DFT results

## YOBr (P4/nmm), gap: HSE06
the Bethe-Salpeter equation (on r2SCAN's bands, from HSE06's gap) results
photon energy of the first bright exciton (counted from HSE06's gap): 5.42 eV

## trigonal Cs3Bi2Br9, gap: HSE06
the Bethe-Salpeter equation (on r2SCAN's bands, from HSE06's gap) results
photon energy of the first bright exciton (counted from HSE06's gap): 2.81 eV